With PBEsol ΔSCF on r2SCAN+rVV10 geometries, we obtain for a C atom (bonded to 2 C and N) of intact adsorbed aniline on bare amorphous Al2O3 (coverage 0.90 per nm²) (remark: one small patch, and a learned potential made the glass) a C 1s binding energy (referenced to the vacuum level of the adsorbate-free surface, calibrated to one measured line) of 292.15 eV.